Computed values

gas-phase dissociation PhPO3H2⁺ → C6H6O3P (SMILES [O]P(=O)(O)c1ccccc1) + H⁺, parent molecule: phenylphosphonic acid | ωB97M-V//ωB97X-D3(BJ) (remark: not checked against measurements) | ΔE of dissociation at 0 K: 9.10 eV
breakup of the free negative ion ZrCl2(OH)⁻ into ZrCl(OH) and Cl⁻ fragments | ωB97M-V//ωB97X-D3(BJ) (remark: not checked against measurements; a ground state's spin is unsure) | ΔE of dissociation at 0 K: 2.81 eV
gas-phase dissociation Mo(vinyl)F5⁺ (rearranged) → Mo(vinyl)F4⁺ + F | ωB97M-V//ωB97X-D3(BJ) (remark: not checked against measurements) | ΔE of dissociation at 0 K: 4.07 eV
breakup of the free negative ion GeCl3(NC4H8)⁻ into GeCl2(NC4H8) and Cl⁻ fragments, ligand: pyrrolidino | ωB97M-V//ωB97X-D3(BJ) (remark: not checked against measurements) | ΔE of dissociation at 0 K: 1.65 eV
gas-phase dissociation SiI(NMe2)3⁺ → SiI(NMe2)2 + NMe2⁺ | ωB97M-V//ωB97X-D3(BJ) (remark: not checked against measurements; a ground state's spin is unsure; the ion is taken intact, though it has a lower isomer) | ΔE of dissociation at 0 K: 5.31 eV
gas-phase dissociation CF3CF=CHF⁻ → CF3CFCH + F⁻, parent molecule: (Z)-1,2,3,3,3-pentafluoropropene | ωB97M-V//ωB97X-D3(BJ) (remark: not checked against measurements; the ion is twisted about the double bond; the ion is at best metastable) | ΔE of dissociation at 0 K: 1.90 eV
gas-phase dissociation InEt2(hmds)⁺ → InEt2 + hmds⁺ (rearranged), hmds: bis(trimethylsilyl)amido | ωB97M-V//ωB97X-D3(BJ) (remark: not checked against measurements) | ΔE of dissociation at 0 K: 1.85 eV
gas-phase fragmentation of the VCl⁻ anion to V⁻ and atomic Cl | ωB97M-V//ωB97X-D3(BJ) (remark: not checked against measurements) | ΔE of dissociation at 0 K: 4.99 eV
gas-phase I-loss channel [RuI4]⁺ → [RuI3]⁺ + I | ωB97M-V//ωB97X-D3(BJ) (remark: not checked against measurements; includes a large, rough spin-orbit shift; a ground state's spin is unsure) | ΔE of dissociation at 0 K: 1.60 eV
gas-phase dissociation GaHMe2⁺ → GaMe2 + H⁺ | ωB97M-V//ωB97X-D3(BJ) (remark: not checked against measurements) | ΔE of dissociation at 0 K: 7.95 eV
gas-phase dissociation Sb(OEt)2⁻ → Sb(OEt) + OEt⁻ | ωB97M-V//ωB97X-D3(BJ) (remark: not checked against measurements) | ΔE of dissociation at 0 K: 2.52 eV
gas-phase N2 elimination from Mo(CO)2(N2)⁻ yielding Mo(CO)2⁻ | ωB97M-V//ωB97X-D3(BJ) (remark: not checked against measurements) | ΔE of dissociation at 0 K: 1.01 eV
the gas-phase dissociation InH2F⁺ (rearranged) → InH2 + F⁺ | ωB97M-V//ωB97X-D3(BJ) (remark: not checked against measurements) | ΔE of dissociation at 0 K: 14.29 eV
gas-phase H-loss channel [SnH(NH2)3]⁺ → [Sn(NH2)3]⁺ + H | ωB97M-V//ωB97X-D3(BJ) (remark: not checked against measurements; a structure keeps a stray imaginary mode) | ΔE of dissociation at 0 K: 1.10 eV
gas-phase dissociation Ru(PhEt)(cod)⁺ → Ru(PhEt)⁺ + cod, PhEt: ethylbenzene, cod: 1,5-cyclooctadiene | ωB97M-V//ωB97X-D3(BJ) (remark: not checked against measurements) | ΔE of dissociation at 0 K: 3.57 eV
gas-phase dissociation MgCl(NHMe)⁻ → MgCl + NHMe⁻ | ωB97M-V//ωB97X-D3(BJ) (remark: not checked against measurements) | ΔE of dissociation at 0 K: 3.35 eV